formula & symmetry & theory & result \\
\hline
ZnPaBr6 & C2/m & HSE06 hybrid DFT & theoretical smallest direct band-gap energy Eg,dir 2.71 eV \\
Li₃In₃RhO₈ & R3̄m, no. 166 & HSE06 hybrid DFT & theoretical smallest direct band-gap energy Eg,dir 1.72 eV \\
NiAu₂AlO₆ & C2/c, no. 15 & HSE06 hybrid DFT & theoretical smallest direct band-gap energy Eg,dir 2.32 eV; theoretical energy gap including spin-orbit interaction 2.26 eV \\
Sb₇O₅F₁₁ & C2, no. 5 & r2SCAN meta-GGA & theoretical smallest direct band-gap energy Eg,dir 4.31 eV; theoretical energy gap including spin-orbit interaction 4.27 eV \\
LaCe2MoN5 & I4/mcm & HSE06 hybrid DFT & theoretical smallest direct band-gap energy Eg,dir 0.95 eV \\
Na₂Zn(CO₃)₂ & R3̄, no. 148 & HSE06 hybrid DFT & theoretical smallest direct band-gap energy Eg,dir 6.37 eV; theoretical energy gap including spin-orbit interaction 5.74 eV \\
Ac₂GeBr₂ & R3̄m, no. 166 & HSE06 hybrid DFT & theoretical smallest direct band-gap energy Eg,dir 0.96 eV; theoretical energy gap including spin-orbit interaction 0.86 eV; theoretical lowest direct bandgap including spin-orbit interaction 0.90 eV \\
CsAgTe & P6̄m2, no. 187 & HSE06 hybrid DFT & theoretical smallest direct band-gap energy Eg,dir 1.50 eV; theoretical energy gap including spin-orbit interaction 1.19 eV; theoretical lowest direct bandgap including spin-orbit interaction 1.31 eV \\
MgZnSnO₄ & Imma, no. 74 & HSE06 hybrid DFT & theoretical smallest direct band-gap energy Eg,dir 3.94 eV; theoretical energy gap including spin-orbit interaction 3.94 eV; theoretical lowest direct bandgap including spin-orbit interaction 3.94 eV \\
SrPdF6 & R-3m & HSE06 hybrid DFT & theoretical smallest direct band-gap energy Eg,dir 4.34 eV; theoretical energy gap including spin-orbit interaction 4.20 eV \\
PdIr₂S₄ & Pnma, no. 62 & r2SCAN meta-GGA & theoretical smallest direct band-gap energy Eg,dir 0.77 eV; theoretical energy gap including spin-orbit interaction 0.47 eV \\
Rb₃SBr & Pnma, no. 62 & HSE06 hybrid DFT & theoretical smallest direct band-gap energy Eg,dir 2.69 eV; theoretical energy gap including spin-orbit interaction 2.69 eV \\